Computed values

Q: What does TASK on r2SCAN geometries give for wurtzite CdS (P6₃mc) in which I replaces 6.25% of the S atoms, a dopant density of 1.2×10²¹ cm⁻³ (periodic impurity array (q = 0), undoped r2SCAN+rVV10 latt. params., w/o SOC) (remark: not checked against measurements)?
A: The Fermi level above the conduction band edge (undoped host with as many electrons in rigid bands) is 1.203 eV and the density of states at the Fermi level (undoped host with as many electrons in rigid bands) is 2.4e+21 per eV per cm³.

Q: What does TASK on r2SCAN geometries give for cubic SrTiO3 (Pm-3m) with F on 2.08% of the O sites (1.0×10²¹ cm⁻³) (periodic array of neutral dopants, at the undoped r2SCAN lattice, no spin-orbit coupling) (remark: not checked against measurements; forms that distort the whole host were lower)?
A: The Fermi level above the conduction band edge is 0.136 eV.

Q: What does DFT-r2SCAN give for tungsten-doped Zn$_{2}$SnO$_{4}$ (P$_{4122}$) with W substituting on 3.12% of Zn sites (7.7×10²⁰ cm⁻³) (neutral dopants periodically arranged on sites of symmetry 2 with 6-fold oxygen coordination, undoped lattice constants from r2SCAN, SOC omitted) (remark: not checked against measurements)?
A: The Fermi level above the conduction band edge (undoped host with as many electrons in jellium) is 0.969 eV.

Q: What does LAK on r2SCAN geometries give for In2O3 (Ia-3) with Br on 4.17% of the O sites (1.9×10²¹ cm⁻³) (periodic array of neutral dopants, at the undoped r2SCAN lattice, no spin-orbit coupling) (remark: not checked against measurements)?
A: The Fermi level above the conduction band edge (undoped host with as many electrons in jellium) is 1.660 eV.

Task: estimate the TASK on r2SCAN geometries result for heavily doped AlP (F-43m) with 3.12% substitution of P by Se ([Se] = 7.6×10²⁰ cm⁻³) (periodically repeated neutral dopants, lattice constants fixed at the undoped r2SCAN values, no SOC) (remark: not checked against measurements).
Answer: Fermi level above the conduction band edge 0.347 eV

Q: What does LAK on r2SCAN geometries give for heavily doped AlAs (F-43m) with 1.56% substitution of As by Te ([Te] = 3.4×10²⁰ cm⁻³) (periodically repeated neutral dopants, lattice constants fixed at the undoped r2SCAN values, no SOC) (remark: not checked against measurements)?
A: The Fermi level above the conduction band edge is 0.191 eV.

Q: What does DFT-r2SCAN give for iodine-doped cubic-phase ZnS (F-43m) (I on 3.12% of S sites, 8.0×10²⁰ I atoms per cm³) (periodically repeated neutral dopants, lattice constants fixed at the undoped r2SCAN values, no SOC) (remark: not checked against measurements)?
A: The Fermi level above the conduction band edge (undoped host with as many electrons in rigid bands) is 1.010 eV and the density of states at the Fermi level (undoped host with as many electrons in rigid bands) is 2.2e+21 per eV per cm³.

Task: estimate the LAK on r2SCAN geometries result for S-doped BAs (F-43m, 3.12% of As sites substituted, 1.1×10²¹ cm⁻³) (periodically repeated neutral dopants, lattice constants fixed at the undoped r2SCAN values, no SOC) (remark: not checked against measurements).
Answer: Fermi level above the conduction band edge (undoped host with as many electrons in jellium) 0.292 eV